First-principles data

r2SCAN with HSE06 band edges gives C on Zr's site in monoclinic ZrO2 [P21/c] (remark: further charges may be stable) a zero-phonon line for hole capture in charge state -2 of 4.10 eV, a reorganisation energy λ for hole capture by a centre of charge -2 of 2.70 eV, a mean phonon energy Eph for capture of a hole by the -2 charge state of 50 meV, a lower bound on the Huang–Rhys factor S for hole capture in charge state -2 of 53.5, a classical activation energy for non-radiative capture of a hole by the defect with charge -2 of 0.18 eV and a vertical emission energy for radiative hole capture by the -2 state of 1.40 eV. DD-RSH-CAM predicts that N on Si's site in orthorhombic Ca2Si [Pnma] has a trap level Et − Ev (1+/0) of 0.10 eV and a trap depth Ec − Et (1+/0) of 0.57 eV.